Simulation summary

crystal, space group, theory, formation energy [eV/atom]
KBiFe2O5, Cmc21, HSE06+D3, -1.60
triclinic Na3BiOsVO8, "P1, No. 1", DFT-r2SCAN, -1.81